Calculated properties

At the PBEsol level, UNi4Zn [F-43m] (+2.4% biaxial strain in the (001) plane, other dimensions held) shows a calculated energy gap of 0.00 eV.

According to r2SCAN, orthorhombic CrAsSiO [Pmmn] (all spins aligned parallel) has a calculated energy gap of 0.00 eV.

At the r2SCAN-L level, CaGe2P2 [R-3m] (+1.6% biaxial strain in the (0001) plane, other dimensions held) shows a calculated energy gap of 0.00 eV.

At the HSE06@PBE level, KO3Br [P21/m] (on the lattice of KO3Cl) shows a calculated energy gap of 5.75 eV.

According to HSE12s, orthorhombic In$_2$NiIr$_2$Nb$_3$Mg [Amm2] (in the MgZr$_3$Ir$_2$NiIn$_2$ lattice) has a calculated energy gap of 0.00 eV.

At the mBJ level, MgHg2Zn3Te6 [Cm] shows a calculated energy gap of 1.31 eV.

At the HISS level, Mo3Ru2Cu3 [R32] shows a calculated energy gap of 0.00 eV.

At the HSE06 level, Zr2Sn2PtSe10 [P3m1] shows a calculated energy gap of 0.56 eV.

At the HSE06 level, La2TiZnAs2O2 [P-4m2] (+1.5% uniaxial strain along [100]) shows a calculated energy gap of 0.00 eV.

At the HSE06 level, monoclinic AlLa$_4$SiNO$_8$ [P2$_1$/c] shows a calculated energy gap of 5.00 eV.

At the HSE06 level, Ba3P2O2Se6 [P-3m1] shows a calculated energy gap of 1.99 eV.

At the r2SCAN level, tetragonal MoWZr$_2$ [P4mm] shows a calculated energy gap of 0.00 eV.